Computed values

Calculations on the Ta₂C(011̄1)/Re(0001) interface with r2SCAN+rVV10 yield a reversible work per unit area to separate the interface into two free surfaces of 4.66 J/m2, a work of adhesion (limited to the metal's work of cohesion) of 4.66 J/m2, a Young's contact angle of 63.1 degrees and an interfacial spacing d of 2.09 Å.

With r2SCAN+rVV10 with HSE06 band edges, we obtain for P-3m1 SrZn2P2(10-11) on P-3m1 La2O2Se(01-11) a band offset VBM(SrZn₂P₂) − VBM(La₂O₂Se) of 1.66 eV and a band offset CBM(SrZn₂P₂) − CBM(La₂O₂Se) of -0.155 eV.